Q: What does PBE+D3(BJ) give for W3MoTe8 (Pm) (at 1 GPa)?
A: The cell volume per atom is 24.1 Å^3/atom.